Simulation summary

Within DFT-r2SCAN, Si on Ga's site with added H near the interface of Si3N4 on the polar faces of Al0.25Ga0.75N (3.2 Å into the Al0.25Ga0.75N from interface 1, the metal face, (0001), of Al0.25Ga0.75N against Si3N4) (remark: one site in one model; not checked against measurements) is found to have a ΔE_b (positive if bound) with respect to H_i 5.8 Å deep in the Al0.25Ga0.75N, E_F = E_CBM(Al0.25Ga0.75N) of 0.45 eV.